With DFT-PBE, we obtain for KTeSeO6 [Imma] a N(E) within ~0.4 eV of E$_F$ of 0.094 states/eV per atom. With DFT-PBE, we obtain for matlockite-type LaOCl ((100) in-plane biaxial strain of +3%) a wavenumber of the lowest-lying optical phonon at the Brillouin zone centre (negative if imaginary) of 85.67 1/cm, an average ε$_∞$ of 4.197 and a mean long-wavelength refractive index of 2.049. Calculations on Hf$_7$CN$_6$ [R$\bar{3}$m] with PET-OMat-S (machine-learned potential) (remark: without LO-TO splitting) yield a highest Γ-point phonon frequency of 606 1/cm. Calculations on CdZn$_3$Se$_4$ [Cm] (at 12 GPa) with PET-MAD-S 1.6 (machine-learned potential) yield a volume per atom of 20.8 Å3/atom.